| formula | space group | system | method | remark | result |
|---|---|---|---|---|---|
| W2S3Se | - | nanosheet, +0.5% uniaxial strain along a shortest lattice vector | LDA | doubtful | VBM depth below vacuum 5.6 eV |
| strontium calcium molybdenum oxide (Sr2CaMoO6) | Fm-3m | - | PBEsol | without LO-TO splitting | highest-frequency Γ mode without LO–TO splitting 850 cm⁻¹ |
| magnesium cadmium tin oxide (MgCdSn2O4) | Pm | - | rev-vdW-DF2 | - | E_form -1.6 eV/atom |
| NaH | Fm-3m | - | PBE+D3(BJ) | - | calculated band gap 3.9 eV |
| Ca3Ba2As2O2 | I4/mmm | - | PET-OMat-S (machine-learned potential) | - | stiffness matrix element C44 19.61 GPa; ν_VRH 0.243; polycrystalline longitudinal sound velocity 4.319 km/s; S-wave velocity of the polycrystalline material 2.517 km/s; θD from elastic constants 282.9 K |
| YSc2InN4 | P2/m | +3% shear strain between [100] and [010] | PET-OMat-S (machine-learned potential) | - | strain energy per atom 4.185 meV/atom; stress in shear 3.508 GPa |
| sodium iron tin oxide (NaFeSn2O6) | C2/c | +1.6% biaxial strain in the (001) plane, other dimensions held | PBEsol | not the ground state | magnetic moment 0.5 μB/atom |
| copper scandium oxide (CuScO2) | P-6m2 | - | LDA | - | E_form -2.3 eV/atom |
| zirconium titanium nitride (ZrTi7N8) | C2/m | - | PET-OMat-S (machine-learned potential) | - | min. optical phonon freq. at Γ (imag. as negative) 152.2 cm⁻¹ |
| tin platinum sulfide (SnPtS4) | P3m1 | -0.8% uniaxial strain along [11-20] | PET-OMat-S+D3(BJ) (machine-learned potential) | - | V/N 20 Å³/atom |
| SnGe | F-43m | - | SevenNet-0 (machine-learned potential) | - | B0 41 GPa |
| Sn2SbTaO6 | Pmm2 | - | r²SCAN+rVV10 | - | V/N 15 Å³/atom |